Compound  Symmetry  System  Functional  Mean density of states in a window of roughly ±0.4 eV centred on EF [states/eV per atom]  Near-EF spin polarization [%]  M_tot per cell [μB]  Maximum spin magnetic moment on a single atom [μB]
CoRuCuAl  I-4m2, tetragonal  substitutional Ga on the Cu site, 1 of 8 replaced  r²SCAN  0.599  -24.86  21.14  1.840